crystal  case  method  remark  net growth per cycle of copper at a deposition temperature of 100 °C [atoms/nm²]
thermal Cu ALD on Cu(111) using Cu(P(CH₃)₃)Cp followed by (CH₃)₂NNH₂  doses: 10 Pa for 2 s then 100 Pa for 10 s, with 5 s purges  a mean-field microkinetic model on r2SCAN+rVV10//rev-vdW-DF2 (worse than guessing on published processes)  this model missed its lab check; the precursor already loosens a ligand as it lands; the model has no sink for the precursor's carbon, so any that stays limits growth; no growth of Cu; that may be false, as this functional puts deposition too far uphill  0.00